First-principles data

MgVAsO<sub>2</sub>F<sub>8</sub> (space group Cm); rVV10 (remark: without LO-TO splitting); highest Γ-point phonon frequency 1068 1/cm
Na<sub>3</sub>LiCl<sub>3</sub>Br (space group P4/mmm); PBEsol; ΔH<sub>f</sub> -1.78 eV atom⁻¹